Computed values

Q: What does r2SCAN, with HSE06's ε∞ give for Mg2V3S5 (#12)?
A: The highest Γ-point phonon frequency including LO–TO splitting is 397 1/cm.